Calculated properties

the gas-phase reaction NbF4Br → NbF4 + Br
functional: PBE0-D3(BJ)
Nb-L bond length in the reactant (L = leaving ligand, bound through Br): 2.404 Å
total Wiberg-Mayer bond order to the leaving ligand: 1.11
relaxed force constant of the bond that breaks: 219 N/m
Bader charge of the leaving ligand in the reactant: -0.43 e
electronic dissociation energy to unrelaxed fragments: 388 kJ mol⁻¹